Calculated properties

Task: estimate the DFT-r2SCAN result for In2Ir3NiCo (space group P3, trigonal) (remark: the magnetic order is undecided).
Answer: net moment 0.35 μB/atom

In experiments on CoSe2 (Pa-3), the density is 7.12 g/cm³ (trogtalite, calculated from X-ray cell).
Q: What does DFT-r2SCAN give for pyrite-type CoSe2?
A: The density is 7.07 g/cm³, the energy above competing phases is 10 meV/atom, the cohesive energy is 3.59 eV/atom and the states at Fermi level is 0.26 per eV per atom.